First-principles data

HSE06 hybrid DFT run on AlN, Ga dopant on an Al site adjacent to a Li dopant on an Al site, charge 0, spin 1, about Cs symmetry, nucleus: N with 3 Al at 1.83 to 1.86 Å and 1 Li at 1.90 Å, 3.4 Å from the atom with the most spin, mean of 2 alike finished: principal ¹⁴N hyperfine value (smallest in size) = 0.49 MHz, principal ¹⁴N hyperfine value (middle in size) = 1.23 MHz, principal ¹⁴N hyperfine value (largest in size) = 6.33 MHz, core-polarization part of the isotropic ¹⁴N hyperfine coupling = -2.07 MHz